| formula | space group | case | theory | result |
|---|---|---|---|---|
| ScSeF | #12 | +1.5% equibiaxial strain in (001) | HSE06+D3 | calculated minimum direct band gap 2.767 eV; strain energy E_s 2.801 meV atom⁻¹; mean biaxial stress (tension positive) 1.816 GPa |
| Mg3Zn2O5 | C2/m | - | GW (G₀W₀@r²SCAN) | calculated minimum direct band gap 5.412 eV |
| Ba4BiAsO8 | Cmmm | - | HISS+SOC | calculated minimum direct band gap 3.576 eV |
| CaIn2SnO6 | #146 | P = 9 GPa | DFT-PBEsol | calculated minimum direct band gap 2.168 eV |